DFT results

GaN(10-10) terminated by one F per top Ga and one H per top N, with 4.1 N/nm² substituted by 3 F apiece, in-plane supercell area: 0.99 nm2 by r2SCAN+rVV10 -> initial mean Bader charge on lifted surface Ga with 2 bonds to added F 1.80 e, mean q_Bader(Ga) after modification, lifted surface Ga bonded to 2 added F atoms 2.06 e, average pre-modification Ga–N bond distance over the unbroken backbonds of lifted surface Ga coordinated to 2 added F 1.939 Å, Ga–N bond length following modification, averaged over the intact back bonds of raised surface Ga bonded to 2 added F 1.968 Å